{"formula": "Cl adsorbed on clean NiAl(110), coverage 1.1 nm⁻²", "case": "0.92 nm² cell", "xc": "r2SCAN+rVV10", "remark": "from a provisional projection", "mean Cl-Ni ICOHP (added Cl bonded to 1 Al and 2 Ni) [eV]": -0.90, "mean Cl-Ni bond order ICOBI (added Cl bonded to 1 Al and 2 Ni)": 0.14, "mean Cl-Al ICOHP (added Cl bonded to 1 Al and 2 Ni) [eV]": -4.59, "mean Cl-Al bond order ICOBI (added Cl bonded to 1 Al and 2 Ni)": 0.54}